## BeAl2SiN4 (I-42m), carriers: electrons
PBEsol, with HSE06's band energies results
electron mobility from full matrix elements, along the best axis: 940 cm²/(V s)
electron mobility in the basal plane, where the crystal is tetragonal, trigonal or hexagonal: 940 cm²/(V s)
electron mobility along c, where the crystal is tetragonal, trigonal or hexagonal: 630 cm²/(V s)
weighted electron mobility, the mobility times the density-of-states mass to the power 3/2: 190 cm²/(V s)
momentum relaxation time of electrons: 180 fs
size of the Seebeck coefficient with 10¹⁸ electrons per cm³, by that model: 320 μV/K